Calculated properties

We ran r²SCAN+SOC on CH3N4NaO2 [P21/c] and found that its band gap Eg including spin-orbit coupling (r2SCAN) is 4.22 eV.
When Cs5IF4 [C2/m] is calculated with r²SCAN+SOC, the band gap Eg including spin-orbit coupling (r2SCAN) is 3.92 eV.
When NiRb2Cl6 [Fm-3m] is calculated with r²SCAN+SOC, the band gap Eg including spin-orbit coupling (r2SCAN) is 0.68 eV.
When ordered InAs0.25P0.75 [Amm2] is calculated with r²SCAN+SOC, the band gap Eg including spin-orbit coupling (r2SCAN) is 0.75 eV.
When RbSnClF2 [Cm] is calculated with r²SCAN+SOC, the band gap Eg including spin-orbit coupling (r2SCAN) is 3.92 eV.
When YCaP7O20 [C2/c] is calculated with r²SCAN+SOC, the band gap Eg including spin-orbit coupling (r2SCAN) is 6.24 eV.
We ran r²SCAN+SOC on SnAg2BaSe2S2 [C2] and found that its band gap Eg including spin-orbit coupling (r2SCAN) is 0.58 eV.
When PtCaF6 [P-31c] is calculated with r²SCAN+SOC, the band gap Eg including spin-orbit coupling (r2SCAN) is 2.99 eV.
When TlBSe3 [Cc] is calculated with r²SCAN+SOC, the band gap Eg including spin-orbit coupling (r2SCAN) is 1.07 eV.
When AlCs3As2 [P21/c] is calculated with r²SCAN+SOC, the band gap Eg including spin-orbit coupling (r2SCAN) is 1.27 eV.
We ran r²SCAN+SOC on MgGeBr4 [C2/m] and found that its band gap Eg including spin-orbit coupling (r2SCAN) is 2.82 eV.
When Mg3Cs2Br8 [C2/m] is calculated with r²SCAN+SOC, the band gap Eg including spin-orbit coupling (r2SCAN) is 4.44 eV.